Simulation summary

As₂P₂TiZr₃ (space group P3m1) by r2SCAN -> average Bader volume of Zr 13.9 Å^3, average Bader volume of Ti 10.3 Å^3, average Bader volume of As 25.7 Å^3, average Bader volume of P 23.0 Å^3
La6MnTe2 (space group P-62m) by r2SCAN+rVV10 -> number of 5d electrons per lanthanum atom in filled states 2.4, occupied La 5d band centre relative to E_F -1.45 eV, number of 4f electrons per lanthanum atom in filled states 0.1, occupied La 4f band centre relative to E_F -1.19 eV, number of 3d electrons per manganese atom in filled states 5.4, occupied Mn 3d band centre relative to E_F -3.20 eV